First-principles data

compound  system  theory  remark  Bader charge on Ga at the site of attack [e]  atoms-in-molecules (AIM) net charge of the leaving oxygen [e]  AIM charge on the bromine atom from the reactant molecule [e]  net atomic charge of the transferred H from Bader analysis [e]
amorphous Ga2O3  reaction Ga-O + HBr → Ga-Br + H-O of one molecule with one Ga-O bond, at one 1.79 Å bond picked for a low transition state and for a low product, with the attacked Ga bonded to 4 O, and the leaving O to 2 Ga at an angle of 103° to the bond, in the product  r²SCAN+rVV10  a learned potential made the glass; other bonds change too; the molecule falls apart with no barrier; the attacked bond doesn't fully break  1.92  -1.28  -0.61  0.63